Simulation summary

| Compound | Space group | Method | Calculated band gap [eV] |
|---|---|---|---|
| W2In2GaC | Amm2 | LAK | 0.00 |